{"compound": "VTa2MoO8", "space_group": "Cm", "method": "rev-vdW-DF2", "magnetic moment per atom [Bohr magnetons per atom]": 0.25}
{"compound": "ZrCrO3", "space_group": "Pnma", "method": "PBEsol", "remark": "not the ground state", "magnetic moment per atom [Bohr magnetons per atom]": 0.80}
{"compound": "Fe2Co3Pt", "space_group": "Cmmm", "system": "-2% uniaxial strain along [001]", "method": "PBEsol", "magnetic moment per atom [Bohr magnetons per atom]": 1.85}
{"compound": "FeLaO2S", "space_group": "P4/mmm", "method": "PBE", "magnetic moment per atom [Bohr magnetons per atom]": 0.67}
{"compound": "cubic Ti2MnO4", "system": "+1.5% uniaxial deformation along [110], cell otherwise fixed", "method": "TPSS", "magnetic moment per atom [Bohr magnetons per atom]": 0.47}
{"compound": "Sn2CoPd5", "space_group": "Pmm2", "system": "under 2.5 GPa pressure", "method": "PBE", "magnetic moment per atom [Bohr magnetons per atom]": 0.22}
{"compound": "Sr2RuNbO6", "space_group": "I4/m", "method": "PBEsol+D3(BJ)-ATM", "magnetic moment per atom [Bohr magnetons per atom]": 0.10}
{"compound": "GdLuO3", "space_group": "P3m1", "system": "lattice parameters set to LaGdO3 values", "method": "PBEsol", "magnetic moment per atom [Bohr magnetons per atom]": 1.40}
{"compound": "Mg2NiAlO5", "space_group": "Ima2", "method": "PBE+U", "magnetic moment per atom [Bohr magnetons per atom]": 0.11}
{"compound": "Sr3Ni2O5", "space_group": "Immm", "system": "-2.4% biaxial strain in the (100) plane", "method": "PBE", "magnetic moment per atom [Bohr magnetons per atom]": 0.03}
{"compound": "Fe2Pt", "space_group": "R32", "system": "on the lattice of Ru2Pt", "method": "optB86b-vdW", "magnetic moment per atom [Bohr magnetons per atom]": 1.93}
{"compound": "Fe3Y4B6", "space_group": "R-3m", "method": "PBE", "magnetic moment per atom [Bohr magnetons per atom]": 0.16}
{"compound": "CuAl2-type Sn2Fe", "system": "AFM, alternating (110) planes", "method": "WC", "magnetic moment per atom [Bohr magnetons per atom]": 0.00}
{"compound": "MnCs2S2", "space_group": "Ibam", "system": "-1.5% [001] uniaxial strain", "method": "WC", "magnetic moment per atom [Bohr magnetons per atom]": 1.00}
{"compound": "Heusler SnRh2Mn", "method": "PW91", "magnetic moment per atom [Bohr magnetons per atom]": 1.18, "experiment": "saturation moment per atom 0.775 μB (L2_1)"}
{"compound": "Ta3FeS6", "space_group": "P6322", "system": "-1.5% uniaxial strain along [0001]", "method": "r2SCAN", "magnetic moment per atom [Bohr magnetons per atom]": 0.09}
{"compound": "CrBr2", "space_group": "P42/mnm", "system": "under 3 GPa pressure", "method": "rVV10", "magnetic moment per atom [Bohr magnetons per atom]": 1.33}
{"compound": "cubic GaMo4Se8", "system": "biaxially strained by +1.6% in the (001) plane", "method": "LDA", "remark": "doubtful: the smearing may have much effect on the result", "magnetic moment per atom [Bohr magnetons per atom]": 0.00}
{"compound": "FeSrNO2", "space_group": "P4/mmm", "system": "biaxially strained by -1% in the (001) plane", "method": "PBE", "magnetic moment per atom [Bohr magnetons per atom]": 0.43}
{"compound": "TiCeKO4", "space_group": "P4/nmm", "method": "PBEsol", "magnetic moment per atom [Bohr magnetons per atom]": 0.10}
{"compound": "Ni3Pt3FeCo", "space_group": "P-4m2", "method": "RPBE", "magnetic moment per atom [Bohr magnetons per atom]": 1.05}
{"compound": "Cs4NiO3", "space_group": "P-1", "method": "PBE+U", "magnetic moment per atom [Bohr magnetons per atom]": 0.25}
{"compound": "Ag6TiV2F18", "space_group": "P1", "method": "PBE+U", "magnetic moment per atom [Bohr magnetons per atom]": 0.07}
{"compound": "Ni2CoMn", "space_group": "Pmmm", "system": "biaxially strained by +0.5% in the (010) plane", "method": "PBEsol", "magnetic moment per atom [Bohr magnetons per atom]": 0.00}